DFT results

ωB97X-D3(BJ) gives the gas-phase oxidative addition of PH₃ to RhH(CO)₃ to form RhH₂(PH₂)(CO)₃ an atomic charge of Rh in the first reactant from Hirshfeld population analysis of 0.07 e, a separation between the P and H atoms of the second reactant's reacting bond of 1.42 Å, a P–H Mayer bond order in the second reactant (reacting bond) of 0.98 and a Hirshfeld charge on P in the second reactant of 0.02 e.